Calculations on an In atom (bonded to 5 O; to 6 O without the defect; 3.46 Å from the defect) at interstitial H (charge -1; as H on metal; nearest metals Zn at 1.7 Å, Zn at 1.7 Å, Ga at 2.2 Å, In at 2.8 Å and In at 3.0 Å) in am-InGaZnO₄ with HSE06 on r2SCAN geometries (remark: such values missed their lab check, which had only other elements; a learned potential made the glass; usually not the lowest form at this charge) yield a quadrupole coupling C_Q of ¹¹⁵In of 267 MHz.
Calculations on intact adsorbed AlEt3 on amorphous SiO2 with 4.1 OH per nm² (coverage 0.69 per nm²) with r2SCAN on r2SCAN+rVV10 geometries (remark: one small patch, and a learned potential made the glass; the surface is metastable, as it has a lower form; at best metastable, as a reacted form is lower) yield a shift of the vacuum level by the adsorbate (relative to the adsorbate-free surface) of 0.06 eV.